First-principles data

[vdW-DF] SrScPd2Al (space group I-4m2), (100) surface, 8.5 Å film (remark: doubtful): average DOS within approximately ±0.2 eV of the Fermi level = 0.756 states/eV per atom
[hybrid DFT (HSE06)] Ga2SeY2 (space group R-3m, rhombohedral): average DOS within approximately ±0.2 eV of the Fermi level = 0.186 states/eV per atom
[hybrid DFT (HSE06)] AgPd2RhSc4 (space group R-3m, rhombohedral), (10-10) face, 4.0 Å thick film: average DOS within approximately ±0.2 eV of the Fermi level = 0.545 states/eV per atom
[DFT (r2SCAN)] C5Ta2Zr3 (space group C2/m, monoclinic), (100) face, 4.7 Å thick film: average DOS within approximately ±0.2 eV of the Fermi level = 0.891 states/eV per atom